Computed values

r2SCAN meta-GGA run on orthorhombic Sc2IrGa3 in Fmmm, #69 finished: colour CIELAB (L*) = 79, colour CIELAB (a*) = -1, colour CIELAB (b*) = 2, colour CIELAB (C*) = 2
r2SCAN meta-GGA run on tetragonal VCrRh in P4/nmm, #129 finished: colour CIELAB (L*) = 82, colour CIELAB (a*) = 0.00, colour CIELAB (b*) = 0.00, colour CIELAB (C*) = 0.00
r2SCAN meta-GGA run on orthorhombic NbSnSb in Fddd, #70 finished: colour CIELAB (L*) = 78, colour CIELAB (a*) = 0.00, colour CIELAB (b*) = 1, colour CIELAB (C*) = 1
r2SCAN meta-GGA run on La2Mg3Pd2 in C2/m finished: colour CIELAB (L*) = 83, colour CIELAB (a*) = -2, colour CIELAB (b*) = 8, colour CIELAB (C*) = 8
r2SCAN+rVV10 run on CaLa5P6 in C2/m finished: colour CIELAB (L*) = 59, colour CIELAB (a*) = 1, colour CIELAB (b*) = 1, colour CIELAB (C*) = 1
r2SCAN meta-GGA run on monoclinic Y4RuIn2 in C2/m, #12 finished: colour CIELAB (L*) = 77, colour CIELAB (a*) = 0.00, colour CIELAB (b*) = 2, colour CIELAB (C*) = 3
r2SCAN+rVV10 run on rhombohedral Pd3AuTe6 in R3, #146 finished: colour CIELAB (L*) = 84, colour CIELAB (a*) = -3, colour CIELAB (b*) = 1, colour CIELAB (C*) = 3
r2SCAN meta-GGA run on Sr4PtCu3 in Pmm2 finished: colour CIELAB (L*) = 78, colour CIELAB (a*) = -1, colour CIELAB (b*) = 11, colour CIELAB (C*) = 11
r2SCAN meta-GGA run on Ca2MgZn7 in P-4m2 finished: colour CIELAB (L*) = 89, colour CIELAB (a*) = 1, colour CIELAB (b*) = 14, colour CIELAB (C*) = 14
r2SCAN+rVV10 run on ErHCl in R-3m finished: colour CIELAB (L*) = 62, colour CIELAB (a*) = -5, colour CIELAB (b*) = 4, colour CIELAB (C*) = 7
r2SCAN meta-GGA run on SrAu10Al2 in Fmmm finished: colour CIELAB (L*) = 88, colour CIELAB (a*) = -2, colour CIELAB (b*) = 6, colour CIELAB (C*) = 6
r2SCAN meta-GGA run on La2Mg4NiPd in Amm2 finished: colour CIELAB (L*) = 84, colour CIELAB (a*) = -2, colour CIELAB (b*) = 5, colour CIELAB (C*) = 5